{"formula": "Co(acac)3 adsorbed on Si-terminated CoSi2(111) precovered with 4.0 I per nm²", "case": "1.49 nm² cell, acac: acetylacetonate", "xc": "rev-vdW-DF2", "r_max(C–C), adsorbate-internal bonds [angstrom]": 1.51, "r_max(Co–O), adsorbate-internal bonds [angstrom]": 1.89, "C-O bond length of the adsorbed species [angstrom]": 1.28}
{"formula": "Al(N(CH3)2)Cp adsorbed on Al/Cu-terminated η2-CuAl(001) (axes b < c < a)", "xc": "rev-vdW-DF2", "r_max(C–C), adsorbate-internal bonds [angstrom]": 1.46}
{"formula": "Ru(cyclo[CH2CHCHCHCHCH])(CO)3 adsorbed on Al/Ru-terminated RuAl(110)", "xc": "rev-vdW-DF2", "remark": "a ligand is bound by another atom than usual", "r_max(C–C), adsorbate-internal bonds [angstrom]": 1.53, "r_max(C–O), adsorbate-internal bonds [angstrom]": 1.25, "Ru-O bond length of the adsorbed species [angstrom]": 2.35}
{"formula": "Co(acac)3 adsorbed on Co/Si-terminated CoSi(100) precovered with 5.1 Cl per nm²", "case": "1.56 nm² cell, acac: acetylacetonate", "xc": "rev-vdW-DF2", "r_max(C–C), adsorbate-internal bonds [angstrom]": 1.51, "Co-O bond length of the adsorbed species [angstrom]": 1.88, "C-O bond length of the adsorbed species [angstrom]": 1.28}